First-principles data

1. CsTbZnTeSe2 (space group Cmcm): r²SCAN+rVV10 shifted to the HSE06 gap static refractive index n(0) 2.35, ion-clamped dielectric constant 5.50, refractive index at a wavelength of 589 nm 2.51, long-wavelength birefringence 0.140, birefringence (λ = 589 nm) 0.198, Vd 10
2. rhombohedral RbU(BO₃)₂ (space group R3̄, No. 148): r²SCAN+U shifted to the HSE06 gap static refractive index n(0) 1.75, ion-clamped dielectric constant 3.07, refractive index at a wavelength of 589 nm 1.78, long-wavelength birefringence 0.131, birefringence (λ = 589 nm) 0.144, Vd 34
3. cubic K₆BaI₈ (space group Fm3̄m, No. 225): r²SCAN+rVV10 shifted to the HSE06 gap static refractive index n(0) 1.74, ion-clamped dielectric constant 3.02, refractive index at a wavelength of 589 nm 1.78, Vd 26, direct absorption onset at α = 1 μm⁻¹ 5.12 eV, calculated onset energy in excess of the band gap Eg 0.01 eV
4. monoclinic CaAu₂F₁₂ (space group C2, No. 5): r²SCAN+rVV10 shifted to the HSE06 gap static refractive index n(0) 1.74, ion-clamped dielectric constant 3.02, refractive index at a wavelength of 589 nm 1.78, long-wavelength birefringence 0.004, birefringence (λ = 589 nm) 0.006, Vd 26